Formula & Symmetry & Case & Method & Remark & Largest spin moment on one atom [μB] \\
\hline
UVC2 & Pnma, orthorhombic & (100) surface plane, 11.0 Å thick film & DFT-PBEsol & doubtful: differences from other cells or methods may come from unequal k-meshes, smearings or other settings & 1.317 \\
ceria (CeO2) & - & C-on-O substitution, 1-in-32 replacement & DFT-PBEsol & doubtful & 1.062 \\
KPrS2 & R-3m, rhombohedral & (11-20) surface plane, 4.1 Å thick film & DFT-HSE06 & doubtful: differences from other cells or methods may come from unequal k-meshes, smearings or other settings & 1.954 \\
Y6CoBr10 & P-1, triclinic & - & optB88-vdW & - & 0.138 \\